crystalline Zr₃W gate electrode on a-Al₂O₃ by r2SCAN meta-GGA (remark: a learned potential made the glass) -> work function Φ of the detached electrode 3.672 eV, work of separation W_sep without relaxation 3.853 J/m^2
Tc on amorphous HfO2 by r2SCAN meta-GGA (remark: a learned potential made the glass) -> work function Φ of the detached electrode 4.229 eV, work of separation W_sep without relaxation 2.627 J/m^2
crystalline Pt₃Mo gate electrode on a-HfO₂, with 7 O/nm² at the interface by r2SCAN meta-GGA (remark: a learned potential made the glass) -> work function Φ of the detached electrode 6.186 eV, work of separation W_sep without relaxation 2.782 J/m^2
crystalline RuTa gate electrode on a-ZrO₂, with 7 O/nm² at the interface by r2SCAN meta-GGA (remark: a learned potential made the glass) -> work function Φ of the detached electrode 4.967 eV, work of separation W_sep without relaxation 2.846 J/m^2
crystalline TaWN₂ gate electrode on a-HfSiO₄, with 4.5 O/nm² at the interface by r2SCAN meta-GGA (remark: a learned potential made the glass) -> work function Φ of the detached electrode 5.599 eV
crystalline VN gate electrode on a-HfO₂, with 4.5 O/nm² at the interface by r2SCAN meta-GGA (remark: a learned potential made the glass) -> work function Φ of the detached electrode 6.020 eV
AlBa gate electrode on a-ZrO₂ by r2SCAN meta-GGA (remark: a learned potential made the glass) -> work function Φ of the detached electrode 2.284 eV, work of separation W_sep without relaxation 2.115 J/m^2
crystalline Ru₃Al gate electrode on a-ZrO₂, with 4.5 O/nm² at the interface by r2SCAN meta-GGA (remark: a learned potential made the glass) -> work function Φ of the detached electrode 5.411 eV, work of separation W_sep without relaxation 2.341 J/m^2
Fe3Cd on amorphous ZrO2 by r2SCAN meta-GGA (remark: a learned potential made the glass) -> work function Φ of the detached electrode 3.963 eV, work of separation W_sep without relaxation 0.654 J/m^2
largely disordered Ba₃Pt gate electrode on a-ZrO₂, with 2 O/nm² at the interface by r2SCAN meta-GGA (remark: a learned potential made the glass) -> work function Φ of the detached electrode 2.624 eV, work of separation W_sep without relaxation 3.186 J/m^2
AgW gate electrode on a-HfO₂ by r2SCAN meta-GGA (remark: a learned potential made the glass) -> work function Φ of the detached electrode 3.989 eV, work of separation W_sep without relaxation 0.852 J/m^2
NbTl gate electrode on a-Al₂O₃ by r2SCAN meta-GGA (remark: a learned potential made the glass) -> work function Φ of the detached electrode 3.759 eV, work of separation W_sep without relaxation 0.475 J/m^2
Re3Hf on amorphous ZrO2 by r2SCAN meta-GGA (remark: a learned potential made the glass) -> work function Φ of the detached electrode 3.810 eV, work of separation W_sep without relaxation 3.509 J/m^2
crystalline Hf₃NbN₄ gate electrode on a-HfO₂, with 2 O/nm² at the interface by r2SCAN meta-GGA (remark: a learned potential made the glass) -> work function Φ of the detached electrode 4.788 eV, work of separation W_sep without relaxation 4.218 J/m^2
crystalline MoTiC₂ gate electrode on a-ZrO₂, with 4.5 O/nm² at the interface by r2SCAN meta-GGA (remark: a learned potential made the glass) -> work function Φ of the detached electrode 5.232 eV
crystalline TaW gate electrode on a-HfO₂, with 7 O/nm² at the interface by r2SCAN meta-GGA (remark: a learned potential made the glass) -> work function Φ of the detached electrode 5.338 eV, work of separation W_sep without relaxation 2.383 J/m^2
largely disordered Be₃Ir gate electrode on a-HfO₂, with 7 O/nm² at the interface by r2SCAN meta-GGA (remark: a learned potential made the glass) -> work function Φ of the detached electrode 4.212 eV
CdCr on amorphous ZrO2 by r2SCAN meta-GGA (remark: a learned potential made the glass) -> work function Φ of the detached electrode 3.894 eV, work of separation W_sep without relaxation 0.988 J/m^2
crystalline NbOs gate electrode on a-HfO₂, with 2 O/nm² at the interface by r2SCAN meta-GGA (remark: a learned potential made the glass) -> work function Φ of the detached electrode 4.715 eV, work of separation W_sep without relaxation 3.571 J/m^2
crystalline W₃ZrN₄ gate electrode on a-Al₂O₃, with 2 O/nm² at the interface by r2SCAN meta-GGA (remark: a learned potential made the glass) -> work function Φ of the detached electrode 5.182 eV, work of separation W_sep without relaxation 1.687 J/m^2
crystalline Cu₃Ru gate electrode on a-Al₂O₃, with 4.5 O/nm² at the interface by r2SCAN meta-GGA (remark: a learned potential made the glass) -> work function Φ of the detached electrode 5.903 eV, work of separation W_sep without relaxation 2.305 J/m^2
crystalline Ir3Re on amorphous Al2O3 by r2SCAN meta-GGA (remark: a learned potential made the glass) -> work function Φ of the detached electrode 5.450 eV, work of separation W_sep without relaxation 1.516 J/m^2
crystalline TaWN₂ gate electrode on a-HfO₂, with 2 O/nm² at the interface by r2SCAN meta-GGA (remark: a learned potential made the glass) -> work function Φ of the detached electrode 5.716 eV, work of separation W_sep without relaxation 1.976 J/m^2
crystalline MoSc gate electrode on a-ZrO₂ by r2SCAN meta-GGA (remark: a learned potential made the glass) -> work function Φ of the detached electrode 3.290 eV, work of separation W_sep without relaxation 4.097 J/m^2